First-principles data

Ag2Co3Ni in C2/m was studied in BEEF-vdW, where its electronic DOS in a window of about ±0.2 eV centered on the Fermi energy equals 1.092 states/eV per atom, its spin polarization near the Fermi level equals -68.58 % and its highest spin magnetic moment among all atomic sites equals 1.784 μ_B.
ScAl2BN4 in Pm was studied in AM05, where its average high-frequency dielectric constant equals 5.764 and its directionally averaged long-wavelength refractive index equals 2.401.
AlB2-type B2Ta in P6/mmm was studied in PET-MAD-S 1.6 (machine-learned potential), where its lowest q = 0 optical phonon frequency ν_opt (minus sign if imaginary) equals 419.6 cm⁻¹.
ferroselite (FeSe2) was studied in r2SCAN, where its incompressibility equals 126 GPa. In experiments on FeSe2 (Pnnm), the bulk modulus is 114.1 GPa (marcasite, single crystal, 298 K, third-order Birch-Murnaghan fit, K0' fixed at 4.6, single-crystal X-ray diffraction).
Within r2SCAN, CuMnZn6 in P4/mmm (+1% (001) biaxial strain) is found to have an electronic DOS in a window of about ±0.2 eV centered on the Fermi energy of 0.264 states/eV per atom, a spin polarization near the Fermi level of -27.16 %, a highest spin magnetic moment among all atomic sites of 3.664 μ_B and a direction-averaged in-plane stress σip (positive for tension) of 0.873 GPa.
Al6Ga3Hf2Zr in Fmmm was studied in HSE06, where its V/N equals 17.3 Å³/atom.
Within WC, CCaMnO6Si in R3 (remark: doubtful: it includes the strain energy of another functional's geometry) is found to have an E_f of -2.04 eV/atom.
O5Ta2 in C2/m (+1% (100) biaxial strain) was studied in AM05, where its E_strained − E_unstrained equals 1.568 meV/atom and its direction-averaged in-plane stress σip (positive for tension) equals 1.390 GPa.
Be5CdTe6 in P31m was studied in LDA, where its conduction-band effective mass equals 0.24 m₀.
Within r2SCAN, rock-salt PbSe in Fm-3m is found to have a calculated bandgap of 0.66 eV. In experiments on it, the band gap is 0.28 eV (direct).
CSnV2 MAX phase was studied in HISS, where its lowest q = 0 optical phonon frequency ν_opt (minus sign if imaginary) equals 80.05 cm⁻¹.
CuAlSeTe in Cc was studied in LDA, where its conduction-band effective mass equals 0.11 m₀.
RbSrSbCl6 in P312 was studied in PET-OMAD-S+D3(BJ) (machine-learned potential) (remark: doubtful: it relaxed to a cell whose proportions differ from the given one's by over 8%), where its incompressibility equals 16 GPa.
RbLiGa2S4 in I-4 (+3% biaxial strain in the (100) plane, other dimensions held) was studied in r2SCAN, where its lowest q = 0 optical phonon frequency ν_opt (minus sign if imaginary) equals -71.69 cm⁻¹.
AsSnSr in Cmcm was studied in PET-OMat-S (machine-learned potential) (remark: without LO-TO splitting), where its highest phonon wavenumber at q = 0 (without LO–TO splitting) equals 168 cm⁻¹.
Within r2SCAN, CLaLuN2O2 in P3m1 is found to have a lowest q = 0 optical phonon frequency ν_opt (minus sign if imaginary) of 81.30 cm⁻¹.
Within MS-B86bl, NW2 in Pmmn is found to have an electronic DOS in a window of about ±0.4 eV centered on the Fermi energy of 0.353 states/eV per atom.
Within PET-MAD-S 1.6+D3(BJ) (machine-learned potential), Au2BrI in P-421m (+1% uniaxial strain along [110]) is found to have a V/N of 29.5 Å³/atom.
MgSnTi2 in P4/mmm (at the lattice parameters of MgSc2Sn) was studied in revTPSS, where its spin polarization near the Fermi level equals -13.14 %.
Within B3PW91, Cu3PS4 in Pmn2_1 (-1.5% biaxial strain in (010), no Poisson relaxation) is found to have a calculated bandgap of 2.68 eV.
I6InNa2Y in R3 was studied in DD-r²SCANH, where its calculated bandgap equals 4.21 eV.
Within PBEsol, O3S3V4 in C2 is found to have a crystal density of 4.161 g/cm3, an average nearest-neighbor distance ⟨dNN⟩ of 2.087 Å, an a-axis lattice constant of 5.186 Å, a cell parameter along the b axis of 10.62 Å, a unit-cell edge length c of 5.224 Å and a conventional unit-cell parameter β of 105.2 degrees.
Ga5AsSb4 in Cm (on the lattice of In5AsSb4) was studied in PET-MAD-S 1.6+D3(BJ) (machine-learned potential), where its lowest q = 0 optical phonon frequency ν_opt (minus sign if imaginary) equals 60.13 cm⁻¹.
Within LDA, C4SiTa2W in P3m1 is found to have an electronic DOS in a window of about ±0.2 eV centered on the Fermi energy of 0.491 states/eV per atom.